Compound	Space group	Case	Method	Calculated energy band gap [eV]
Sr2InSn	Fm-3m	(110) surface, 8.5 Å film	vdW-DF-cx	0.00